First-principles data

| Crystal | System | Method | Remark | Stable charge across the gap of Si [e] |
|---|---|---|---|---|
| Si dangling bond (backed by three O) with added Br near the interface of SiO2 on Si(001) | a-SiO₂ side of interface 1, d = 3.1 Å | HISS | one site in one model; shallow levels aren't counted; a lower structure may be missing | 0.00 |